{"formula": "CH3CH2I on Rh(111) with 1.9 preadsorbed MeCp ligands per nm²", "case": "lateral cell area: 1.57 nm²", "xc": "rev-vdW-DF2", "remark": "this method missed its lab check on clean surfaces", "E_ads (negative if bound) [eV]": -1.15}